[r2SCAN with hybrid band edges] a-Tb2O3/Si insulator-semiconductor interface (remark: a learned potential made the glass; this method failed its lab check; 4f levels left out): conduction band discontinuity (insulator minus the semiconductor) = 1.455 eV, valence band discontinuity (barrier for holes from the semiconductor into the insulator) = 2.587 eV
[r2SCAN+rVV10 with HSE06 band edges] Tl (0001) bonded to B-type pentoxide-type Ta2O5 (111): electron Schottky barrier = 0.79 eV
[r2SCAN+rVV10 with HSE06 band edges] P63/mmc Os(10-10) on I41/amd NbBO4(110) (remark: this method failed a lab check: a barrier's change between two metals on one substrate): electron Schottky barrier = 0.49 eV, hole Schottky barrier = 3.81 eV
[r2SCAN with hybrid band edges] amorphous Ta0.5Y0.5O1.22N0.52 on GaN (remark: a learned potential made the glass; this method failed a lab check: barrier for electrons): conduction band discontinuity (insulator minus the semiconductor) = 0.922 eV
[r2SCAN+rVV10 with HSE06 band edges] HoTl (110) on Ba2OTe (001) (remark: this method failed a lab check: a barrier's change between two metals on one substrate; 4f levels left out): electron Schottky barrier = 0.56 eV, hole Schottky barrier = 1.86 eV
[r2SCAN+rVV10 with HSE06 band edges] IrGe4 (0001) on HfS2 (0001) (remark: this method failed a lab check: a barrier's change between two metals on one substrate): electron Schottky barrier = 0.22 eV, hole Schottky barrier = 1.62 eV
[r2SCAN with hybrid band edges] amorphous Ga0.8Ba0.2O1.4 on InAs (remark: a learned potential made the glass; this method failed its lab check): conduction band discontinuity (insulator minus the semiconductor) = 1.84 eV, valence band discontinuity (barrier for holes from the semiconductor into the insulator) = 3.207 eV
[r2SCAN+rVV10 with HSE06 band edges] CuAu (101) bonded to Sr-terminated orthorhombic perovskite-type SrZrO3 (010): electron Schottky barrier = 3.07 eV
[r2SCAN+rVV10 with HSE06 band edges] 1L PtTe2/HfSiS (remark: this method failed a lab check: a barrier's change between two contacts, against spectra): electron Schottky barrier = 0.82 eV, hole Schottky barrier = -0.169 eV
[r2SCAN with HSE06 band edges] Er3Si5 on top of Si (110), with interfacial Te (remark: this method failed its lab check; 4f levels left out): electron Schottky barrier = 0.36 eV, hole Schottky barrier = 0.76 eV
[r2SCAN with HSE06 band edges] YPt3 on top of GaN (000-1) (remark: this method failed its lab check): electron Schottky barrier = 0.32 eV, hole Schottky barrier = 2.84 eV
[r2SCAN with HSE06 band edges] RhSn on top of GaP (100) (remark: this method failed its lab check): electron Schottky barrier = 1.42 eV, hole Schottky barrier = 0.82 eV
[r2SCAN with HSE06 band edges] RhIn on top of α-Ga2O3 (0001) (remark: this method failed its lab check): electron Schottky barrier = 1.98 eV, hole Schottky barrier = 2.64 eV
[r2SCAN+rVV10 with HSE06 band edges] Ru(0001) on YVO4(110) (zircon structure): electron Schottky barrier = 0.59 eV
[r2SCAN with HSE06 band edges] Ti3Pt5 on top of Si (111) (remark: this method failed its lab check): electron Schottky barrier = 0.72 eV, hole Schottky barrier = 0.40 eV
[r2SCAN+rVV10 with HSE06 band edges] Fm-3m TbTe(100) on P-3m1 SnS2(0001) (remark: this method failed a lab check: a barrier's change between two metals on one substrate; 4f levels left out): electron Schottky barrier = 0.29 eV, hole Schottky barrier = 1.99 eV